DFT results

Compound, Space group, System, Method, Remark, Result
"ZrO₂:Sc (Pca2₁, 6.25% cation-site substitution, 1.56% of O sites vacant for charge balance)", -, "film orientation (001), biaxial strain -2%, alloy model: one Zr₃₀Sc₂O₆₃ SQS, domain state: single, tensor axes: 1 = long axis, 3 = P direction from the fluorite reference", r²SCAN+rVV10, not checked against measurements, e31 -0.53 C/m2; e32 -1.87 C/m2; e15 -0.01 C/m2; e24 0.86 C/m2
single gas-phase pair of neutral Ca and Pt atoms, -, "head-on approach along the lowest potential curve found, at the stated c.m. energy", scalar-relativistic MP2, "not checked against measurements; lacks spin-orbit coupling, which matters here", internuclear separation at closest approach for E = 1 eV 1.704 Å; internuclear separation at closest approach for E = 3 eV 1.642 Å; internuclear separation at closest approach for E = 10 eV 1.506 Å; internuclear separation at closest approach for E = 30 eV 1.321 Å; internuclear separation at closest approach for E = 100 eV 1.077 Å
"Si(100) (2×1) surface with two H per dimer, one on each dimer atom", -, "reaction Si-H* + MoO2Cl2 → Si-MoO2Cl* + HCl (ligand exchange on a hydrogen-ended surface), lateral cell area of 1.18 nm²", HSE06-D3(BJ)//r²SCAN+rVV10 with a ωB97M-V cluster correction, not checked against measurements, activation barrier relative to the adsorbed state 1.49 eV; ΔE‡ measured from the infinitely separated reactants 0.89 eV; barrier for the back reaction of the adsorbed products 0.73 eV; effective energy barrier including the desorption step (largest climb from any state to any later state) 1.49 eV
intermediate in the aqueous cleavage of the Si-Si bond of Si(SiH3)(OH)2-SiH3 (a cluster model of silicon) by HF with acetic acid, -, "3 further explicit waters, etchant at 1 mol/L, its parts already together, associative path; at this point: adduct", B3LYP-D4/C-PCM, -, interatomic distance r(Si-Si) for the bond to the departing group 2.355 Å; new-bond length d(Si–F) 1.834 Å; angle of the new bond relative to the bond to the leaving group 85 °
amorphous InGaZnO₄, -, "O atom (bonded to 4 In; 2.58 Å from the defect) at interstitial H (charge +1; as a hydroxyl; nearest metals In at 2.4 Å, In at 2.7 Å, Zn at 2.8 Å, Ga at 2.8 Å and In at 2.9 Å)", HSE06 on r²SCAN geometries, such values missed their lab check; a learned potential made the glass, ¹⁷O quadrupolar coupling constant C_Q -2.19 MHz
Si-terminated hexagonal MoSi₂(10-11) with an adsorbed layer of CH₃O, -, lateral cell area: 1.07 nm², r²SCAN+rVV10//rev-vdW-DF2, not checked against measurements, "adlayer formation energy per adsorbate at 0.9 nm⁻², from CH₄(g), H₂O(g) and H₂(g) -0.24 eV; adlayer formation energy per adsorbate at 1.9 nm⁻², from CH₄(g), H₂O(g) and H₂(g) -0.20 eV; adlayer formation energy per adsorbate at 2.8 nm⁻², from CH₄(g), H₂O(g) and H₂(g) -0.13 eV"
CH₂OH(ads) → HCHO(ads) + H(ads) on the W(110) surface, -, -, harmonic transition-state theory on r²SCAN+rVV10//rev-vdW-DF2, the same calculation in rev-vdW-DF2 missed its lab check on barriers, log10 of the forward rate constant in s⁻¹ at 200 °C 8.9; log10 of the forward rate constant in s⁻¹ at 300 °C 9.7; log10 of the forward rate constant in s⁻¹ at 400 °C 10.2; log10 of the reverse reaction rate per site in s⁻¹ at unit coverages and 300 °C -3.8
MeNH2 adsorbed on amorphous Al2O3 with 7.2 OH per nm², -, "coverage 0.90 per nm², intact", ωB97M-V//r²SCAN+rVV10, "not checked against measurements; one small patch, and a learned potential made the glass; the surface is metastable, as it has a lower form", "adsorption energy, negative when adsorption is favourable -1.45 eV"
2H-MoS₂, P6₃/mmc, Cu_Mo defect, DD-RSH-CAM, this charge state isn't settled, "nearest-neighbour Cu–S distance, charge state -4 2.31 Å; Cu displacement from the ideal lattice site, charge state -4 0.35 Å"
"Ti-doped layered hexagonal GaN with charge-compensating cation vacancies (Ti on 12.5%, vacancies on 4.17% of cation sites), layers held flat", -, "fully relaxed Ga₄₀Ti₆N₄₈ supercell, one special quasi-random structure", r²SCAN+rVV10, -, effective CN of Ga 3.7; average bond length of Ga 1.952 Å; effective CN of Ti 4.1; average bond length of Ti 1.956 Å; effective CN of N 3.7; average bond length of N 1.954 Å
TaC, Fm-3m, "Si diffusion via vacancies, substitutional on the C site, paired with V_C", DFT (r2SCAN), not checked against measurements, "vacancy–solute binding energy, positive for attraction 0.14 eV"
"W-substituted InGaZnO₄ (R3m, 25% of the In sublattice, 3.1×10²¹ cm⁻³)", -, "crystal with separate Ga and Zn layers, neutral dopants in a periodic supercell, undoped r2SCAN lattice parameters, without SOC", LAK on r²SCAN geometries, "not checked against measurements; dopant states pin the Fermi level, so the carrier count is an estimate", net magnetisation per impurity atom 2.85 μB; local magnetic moment of W 2.20 μB; magnetic moment μNN on the neighbors of W 0.06 μB